We ran HSE on gold at the ruthenium position in hexagonal Ru₂B₃ (space group P6₃/mmc, #194) (substitution level 1/16) and found that its D(E) averaged from about 0.4 eV below to about 0.4 eV above E_F is 0.155 states/eV per atom.
We ran LDA on tetragonal Au₂AgIn₂Sn (space group P4̄m2, #115) and found that its D(E) averaged from about 0.4 eV below to about 0.4 eV above E_F is 0.344 states/eV per atom.
When orthorhombic YSc₂GaO (space group Cmcm, #63) is calculated with MACE-MPA-0 (machine-learned potential), the V/N is 18.3 Å3/atom.
We ran r²SCAN on orthorhombic Ru₃Co₃Ge₂Si₄ (space group Amm2, #38) and found that its D(E) averaged from about 0.4 eV below to about 0.4 eV above E_F is 0.298 states/eV per atom, its spin polarization near the Fermi level is 43.60 % and its maximum site-projected spin moment is 1.075 μ_B.
When antimony at the selenium position (site 1 of 2) in a sheet of ReSeTe (substitution level 1/12) is calculated with SCAN+rVV10, the work function φ is 4.90 eV.
When chlorine at the bromine position in monoclinic Pb₂As₃O₆Br (space group P2₁/m, #11) (substitution level 1/4) is calculated with HISS, the calculated widest gap in the density of states around E_F is 4.936 eV and the calculated E_LUMO − E_HOMO is 4.936 eV.
We ran GGA-PBEsol on hexagonal Sc₃AgAl₃Ge₂ (space group P6̄2m, #189) and found that its D(E) averaged from about 0.2 eV below to about 0.2 eV above E_F is 0.554 states/eV per atom, its isotropic shear modulus μ (Hill approximation) is 54.88 GPa, its aggregate Young's modulus Y (VRH) is 138.7 GPa, its elastic modulus C11 is 155.1 GPa, its elastic modulus C12 is 69.81 GPa and its elastic modulus C13 is 64.81 GPa.
We ran HISS on tetragonal Ba₂Cd(110) surface (space group I4/mmm, #139) (thickness t = 11.9 Å) (remark: doubtful: it includes the strain energy of another functional's geometry) and found that its E_surf is 0.36 J/m2.
We ran r2SCAN+SOC on tetragonal ThZn₄(100) surface (space group I4/mmm, #139) (thickness t = 6.3 Å) and found that its E_surf is 1.48 J/m2.
When tetragonal RuAl₂ (space group I4/mmm, #139) is calculated with AM05, the reflectance R at λ = 589 nm is 45.74 %, the n at 589 nm is 4.991, the absorption index k at 589 nm is 0.950, the n at 193 nm is 2.223 and the absorption index k at 193 nm is 3.074.
We ran r2SCAN+SOC on S substituting for Se (site 8 of 8) in Pb5Zn5Se8Te2 (space group P1) (1 in 16) (remark: doubtful: it includes the strain energy of another functional's geometry) and found that its substitution energy is -0.03 eV.
We ran PBEsol+DMFT on the (10-10) surface of FeCo3 (space group P-3m1) (4.2 Å film) and found that its maximum PM-phase persistent d-shell moment is 2.329 μ_B and its largest instantaneous d-shell moment m_inst is 2.644 μ_B.